formula & space group & theory & result \\
\hline
monoclinic Sc₃Al₂N₅ & C2/m & SevenNet-0 (machine-learned potential) & minimum optical phonon frequency ω_min at the Γ point (imaginary modes negative) -69.87 cm⁻¹ \\
monoclinic Sc₂TaNbO₈ & P2 & DFT (PBEsol) & heat of formation -3.24 eV per atom \\